According to r²SCAN+rVV10//rev-vdW-DF2, SiClCH3(ads) on Mo5Si3(110) with Si termination (remark: the same calculation in rev-vdW-DF2 missed its lab check) has a ΔE_form (ref. CH4(g), SiH4(g), HCl(g), H2(g)) of -1.68 eV.
According to LAK on r²SCAN geometries, an In atom (bonded to 5 O; 3.42 Å from the defect) at interstitial H (charge -1; as H on metal; nearest metals Zn at 1.7 Å, In at 2.1 Å, Zn at 2.9 Å, Ga at 3.0 Å and In at 3.2 Å) in amorphous InGaZnO4 (remark: such values missed their lab check, which had only other elements; a learned potential made the glass; usually not the lowest form at this charge; includes a lasting rearrangement of the glass) has a ¹¹⁵In nuclear quadrupole coupling constant (C_Q) of 206 MHz.
At the r²SCAN on r²SCAN+rVV10 geometries level, a substrate-free film of 7 cation planes cut parallel to (110) from a halite-type ZnO crystal (Fm-3m) (clean surface) (remark: not checked against measurements; it may have no barrier to the lower form; only metastable) shows an E_surf (mean of both faces) of 1.77 J/m^2, an E_rel (ref. bulk WZ, P63mc) of 608.2 meV per cation and an absolute vacuum-level difference between the two surfaces of 0.00 eV.
According to RPBE//rev-vdW-DF2, the formation of OH* and adsorbed atomic carbon from COH* on silicon-terminated PtSi(011) in the b < a < c cell setting (remark: not checked against measurements; the surface itself rearranges) has a ΔE of reaction with adsorbates at infinite separation of -0.67 eV.
According to RPBE on r²SCAN+rVV10 geometries, one Ti atom on free-standing monolayer h-BN with a single N vacancy (remark: the same calculation in r2SCAN+rVV10 missed its lab check) has an energy at the penetration transition state, referenced to the free atom of -0.79 eV and a transition-state energy for passing through the sheet, relative to an adatom on the pristine sheet of -0.42 eV.
At the r²SCAN+rVV10 with HSE06 band edges level, substitutional carbon on the zinc site in zinc telluride (using elemental reference phases for the atomic chemical potentials) (remark: not checked against measurements) shows a formation energy with the Fermi level at midgap of 5.83 eV and a q minimizing the formation energy E_f(q) at EF = Eg/2 above the VBM of 0.00 e.
At the ωB97X-D3(BJ) level, the product complex of the gas-phase abstraction Ru(C2H5)Cp(CO)2 + OH → Ru(CH3CH)Cp(CO)2 + H2O (doublet) shows a length of the C–H bond that is cleaved in the reaction of 2.07 Å, a Mayer bond order (MBO) of the C–H bond cleaved during the reaction of 0.11, a separation of the oxygen and hydrogen atoms between which the reaction forms a bond of 0.98 Å and an O-H MBO (bond formed on reaction) of 0.95.
According to PBEsol (partly with r²SCAN force constants) + T-matrix and Boltzmann transport, Zr on Ga's site in zinc-blende GaP in F-43m (charge +1, no free-carrier scattering, 1e20 defects/cm³) (remark: the same calculation in r2SCAN missed its lab check on dopants that give free carriers; the defect's scattering is probably a little low; from a small supercell, whose images affect the defect strongly) has a phonon thermal conductivity at 300 K with defect-induced force-constant changes but no mass difference of 35.2 W/m·K.
At the RPBE + transition-state theory with r²SCAN vibrations level, CuAl in C2/m (0.2 at.% excess Al, cell with β = 125°) (remark: the same calculation in r2SCAN missed its lab check on diffusion in compounds; leaves out a mechanism that could be faster; a lower path may exist) shows a diffusion activation energy Q in the c direction at 300 °C for net transport of entire formula units (not tracer diffusion) of 1.57 eV, a base-10 logarithm of the formula-unit diffusion coefficient for net, non-tracer transport parallel to c, in cm²/s, at 100 °C of -21.4, a base-10 logarithm of the formula-unit diffusion coefficient for net, non-tracer transport parallel to c, in cm²/s, at 300 °C of -14.8 and a base-10 logarithm of the formula-unit diffusion coefficient for net, non-tracer transport parallel to c, in cm²/s, at 400 °C of -12.7.
At the r²SCAN+rVV10 level, the reaction H2S(g) → S(surface) + H2(g) on S/NiAl(110) with 17.3 S atoms nm⁻² adsorbed on the originally clean surface (0.92 nm² slab cell) (remark: this method missed its lab check; a rebuilt layer, which a real surface needn't reach; r2SCAN+rVV10's magnetism here may be an artefact) shows a mean ΔE_rxn from zero up to this coverage of -1.16 eV.
According to transition-state theory on rev-vdW-DF2//r²SCAN+rVV10, H2 adsorbed on amorphous Si3N4 with 4.3 NH2 and 4.3 NH per nm², carrying the product of RuO4 → RuO4* (with new covalent bonds) (1.16 nm² supercell, gas pressure 10 Pa) (remark: not checked against measurements; one patch of a glass that a learned potential made; the precursor's own reaction is doubtful; the slab has a lower form) has a log10 θ_mol,eq (fractional, non-reactive) at 250 °C of -7.8.
At the r2SCAN meta-GGA level, a Zn atom (bonded to 4 O; 2.77 Å from the defect) at an O vacancy holding one H (charge -1; as H on metal; the missing O was bonded to 1 Ga and 3 Zn; nearest metals Ga at 1.6 Å, Zn at 1.6 Å, Ga at 2.0 Å, Ga at 3.2 Å and Ga at 3.3 Å) in amorphous In-Ga-Zn oxide (In:Ga:Zn = 1:3:2) (remark: such values missed their lab check; a learned potential made the glass; it may ionize in a larger cell; metals trap two of the electrons, and in HSE06 such forms are almost never as stable as charge +1) shows a ⁶⁷Zn quadrupole coupling constant (C_Q) of -21.7 MHz and an EFG tensor asymmetry of 0.23.
At the HSE06 hybrid DFT level, substitutional chromium on the aluminum site in corundum (alumina) (charge 0, spin 3/2, about C3 symmetry, nucleus: Cr with 6 O at 1.94 to 1.99 Å, part of the defect and with the most spin) (remark: transition-metal guests' couplings missed their lab check; the orbital term is left out, and may be large) shows a ⁵³Cr hyperfine tensor eigenvalue with the smallest absolute value of 29.3 MHz, an intermediate-magnitude principal HFCC Aii(⁵³Cr) of 30.2 MHz, a ⁵³Cr A-tensor principal component of largest magnitude of 30.2 MHz and a core-electron part of the ⁵³Cr isotropic HFCC of 54.4 MHz.
At the CCSD(T)//ωB97X-D3(BJ) level, the gas-phase reaction Al(CH3CH(CH3)O)(CH3)2 + Si(NH2)4 → Al(NHSi(NH2)3)(CH3)2 + CH3CH(CH3)OH (second reactant: a molecular model of an amino group; surface modeled: silicon nitride) (remark: not checked against measurements; the new group bends back onto the metal, which a surface may not allow) shows a ΔHr(T = 298 K) of -12.6 kJ/mol.
At the r²SCAN+rVV10 level, MoF6 adsorbed on amorphous RuO2 film on Ru(0001) bearing 3.8 OH/nm² (model of the native oxide on Ru) (in-plane cell area 1.57 nm²) (remark: not checked against measurements; a structure isn't fully relaxed; one patch of a glass that a learned potential made; the reference surface relaxed to a lower form) shows a ΔE_ads for the molecularly adsorbed state (negative = stable) of -1.59 eV.
At the B2GP-PLYP-D3(BJ)//ωB97X-D3(BJ) level, the gas-phase dissociative ionization e⁻ + RhCp(PH3) → RhCp⁺ + PH3 + 2 e⁻ (remark: not checked against measurements; a ground state's spin is unsure) shows an Eth (thermochemical, 0 K) of 8.12 eV.
According to r²SCAN+rVV10//rev-vdW-DF2, SiH2CH3 on Cu(111) (remark: the same calculation in rev-vdW-DF2 missed its lab check) has a reaction energy to form it from the gases CH4, SiH4 and H2 of -0.66 eV.
According to r2SCAN meta-GGA, the fcc Au(111) / bcc W(110) junction (stack given from the bottom up, 14/15 in-plane cell matching, maximum strain 1.3%, parallel close-packed rows) (remark: an idealized interface) has a plane-to-plane distance from the top layer of the lower gold to the bottom layer of the upper tungsten of 2.35 Å and a d_min(Au–W) across the lower Au/upper W interface of 2.77 Å.
At the transition-state theory on r²SCAN+rVV10 level, the reaction O-H* + CoCp2 → O-Co(C5H5)* + CpH (CoCp2 = bis(cyclopentadienyl)cobalt) at a full inhibitor layer of bis(dimethylamino)dimethylsilane (bound by SiMe2(NMe2)2 + H* → SiC4H12N* + C2H7N; 2.1 per nm²) on amorphous SiO2 with 4.1 OH per nm² (1.45 nm² cell, gas at 10 Pa) (remark: not checked against measurements; one patch of a glass that a learned potential made; the slab has a lower form; with estimated vibrations) shows a kB T² d ln k/dT for the reaction from the adsorbed state at 250 °C of 2.47 eV, a log10 of the pre-exponential factor for the reaction from the adsorbed state in s⁻¹ at 250 °C of 11.2, a common logarithm of the forward reaction rate coefficient (per second, from the adsorbed state) at 250 °C of -12.6, a log10 of the reverse rate constant in s⁻¹ at 250 °C of 0.0, an Arrhenius activation energy for product desorption into the gas phase at 250 °C of 0.62 eV and a log10(A_des / s⁻¹) for the gaseous product at 250 °C of 18.7.
According to DLPNO-CCSD(T)/CBS//B3LYP-D4 plus ωB97M-V/SMD solvation, Si–C bond cleavage in the SiC or SiCO cluster model Si(OH)3-CH2SiH3 by F⁻ in aqueous solution (no further explicit waters, etchant at 1 mol/L, associative path) (remark: this method missed its lab check; with so few waters the separated reactants lie too high, so the etchant seems too reactive) has a ΔG(separated reactants → reactant complex) at 25 °C of -35.3 kJ/mol, a Gibbs free energy of the first transition state (Si-F bond formation) relative to the separated reactants at 25 °C of -10.9 kJ/mol, a ΔG(INT) vs. separated reactants (adduct, 25 °C) of -35.8 kJ/mol, a G(TS2) − ΣG(isolated reactants) for Si–C bond breaking with H transfer at 25 °C of 45.8 kJ/mol and a ΔG of the product complex vs. separated reactants (25 °C) of -115.6 kJ/mol.
According to ωB97M-V/SMD//B3LYP-D4, the aqueous cleavage of the Si-N bond of SiF2-NH in the ring SiF2NH(SiH2NH)2 (a cluster model of silicon nitride) by HF with H3O⁺ (explicit solvation by 3 extra waters, 1 molar etchant in preassociated form, associative channel) (remark: this method missed its lab check) has a product complex (PC) electronic energy relative to infinitely separated reactants of -174.4 kJ/mol.
At the PBE0-D3(BJ)/SMD//B3LYP-D4 with no outer waters level, the ligand substitution [Ni(CH2N5)(H2O)5]⁺ + CH2N5⁻ → [Ni(CH2N5)2(H2O)4] + H2O in aqueous solution (ligand, in any protonation state: 5-aminotetrazolate) (remark: the same calculation in ωB97M-V/SMD missed its lab check; the method's mean absolute error on like measurements is 8.8 log units) shows a lg K for complex formation at 25 °C of 6.6.
According to ωB97M-V//ωB97X-D3(BJ), the gas-phase dissociation BMe2I⁺ → BMeI + CH3⁺ (remark: not checked against measurements) has a dissociation energy at 0 K of 5.19 eV.
At the r2SCAN meta-GGA level, zinc hopping between interstitial positions in hexagonal lanthanum oxide in P-3m1 (path: the lowest for long-range travel within one plane, charge 0) (remark: not checked against measurements) shows an activation energy for migration of 1.01 eV, an activation volume for migration (positive when the barrier increases with pressure) of 23.1 Å3, a dE_m/dε for in-plane biaxial strain, (001) plane (ε > 0 in tension) of 151 meV/%, a lowest (signed) strain coefficient of the migration energy among orientations, under uniaxial tension along [100] of -23 meV/% and an upper limit over orientations of the slope of hopping barrier versus tensile strain, uniaxial loading along [100] of 102 meV/%.